ωB97X-D3(BJ) run on the gas-phase abstraction B(CH3)3 + F → B(CH2)(CH3)2 + HF finished: F-H distance (new bond in the second product) = 0.93 Å, F-H Mayer bond order (new bond in the second product) = 0.97, Hirshfeld charge on the F in the second product = -0.22 e
ωB97X-D3(BJ) run on abstraction reaction SiH2Cl2 + F → SiHCl2 + HF in the gas phase finished: F-H distance (new bond in the second product) = 0.93 Å, F-H Mayer bond order (new bond in the second product) = 0.97, Hirshfeld charge on the F in the second product = -0.22 e